{"formula": "amorphous SiO2 with 4.1 OH/nm²", "case": "band of the Si-O stretch of OH bonded to Si (mixed with the antisymmetric Si-O stretch of O bonded to two Si; the lower in wavenumber of 2 such; one mode per cell) at the reacting site after the step O-H* + O-Si(nPr)Cl2* → (O)2Si(nPr)Cl* + HCl (earlier: Si(nPr)Cl3 binds at O-H and loses Cl as HCl), 1.5 nm² per periodic cell", "xc": "DFT (PBEsol)", "remark": "one small patch, and a learned potential made the glass; the product may have lower forms", "mean length of the bonds involved in the stretch [Å]": 1.620}